H-covered Si(001)-2×1, strained by +3.0% in its plane, neutral In atom on Si's site, 2.51 nm² cell by rev-vdW-DF2//r2SCAN+rVV10 (remark: r2SCAN+rVV10 missed its lab check) => ΔE_seg (L9 → L1, surface layer), <0 favourable -0.01 eV, segregation energy from the ninth to the second atomic layer, negative if favourable -0.15 eV, ΔE_seg (L9 → L3, trough site between dimer rows), <0 favourable -0.34 eV, energy of the atom in the third layer under a dimer row relative to the ninth layer 0.25 eV, fourth-layer segregation energy between the dimer rows, referenced to the ninth layer, negative if favourable -0.19 eV, segregation energy from the ninth to the fourth atomic layer (under a dimer row), negative if favourable 0.21 eV